r²SCAN predicts that tetragonal Cs2TlH2 (P4/nmm) has a D_calc of 4.88 g/cm³, a decomposition energy (negative if stable) of 78 meV/atom, a cohesive energy per atom of 1.77 eV per atom and an electronic density of states at the Fermi level N(EF) of 0.35 per eV per atom. phonons alone in PBEsol, at 300 K predicts that half-Heusler MgPdSb (F-43m) has an electron λ_mfp(300 K) of 11.7 nm. r²SCAN predicts that LaNi2P2 (I4/mmm) has an αV/3 at room temperature (r2SCAN, full QHA) of 7.9 ×10⁻⁶ K⁻¹ and a fraction of the positive thermal expansion cancelled by negative-Grüneisen phonons at room temperature (r2SCAN) of 11 %. r²SCAN predicts that Sn(SeO3)2 (P-3) has a volume of 15.3 Å^3/atom. r²SCAN predicts that PrBO3 (Pnma) (remark: 4f moments left out) has a net spin moment of 0.00 Bohr magnetons per atom. r²SCAN predicts that rhombohedral NaScS2 (R-3m) has a D_calc of 2.73 g/cm³, a decomposition energy (negative if stable) of -168 meV/atom and a cohesive energy per atom of 4.77 eV per atom. r²SCAN gives cubic Mg2HgGa (Fm-3m) a planar-surface αs of 11 %, a localised surface plasmon Q factor (−ε1/ε2) for 250 nm light of 3.09, a 250 nm reflectivity of 81 % and a daylight transmittance at a film thickness of 10 nm of 42 %. an independent-particle absorption spectrum (r2SCAN+rVV10, shifted to HSE06's gap) predicts that monoclinic NbSe2Cl2 (C2/m) has a birefringence at a wavelength of 589 nm of 0.321, a refractive index at 589 nm of 2.80 and a theoretical offset of the absorption edge above Eg of 0.30 eV. r²SCAN predicts that Ba2PtAu (Amm2) has a D_calc of 8.78 g/cm³, a decomposition energy (negative if stable) of 14 meV/atom, a cohesive energy per atom of 4.12 eV per atom and an electronic density of states at the Fermi level N(EF) of 0.54 per eV per atom. HSE06 predicts that tetragonal Rb2KZn2F7 (I4/mmm) has a theoretical smallest direct gap of 8.04 eV. r²SCAN predicts that CsCa(N3)Cl2 (Pnma) has a net spin moment of 0.00 Bohr magnetons per atom. HSE06 predicts that Ca3Ta4O12F2 (R-3m) has a static k value of 114.8.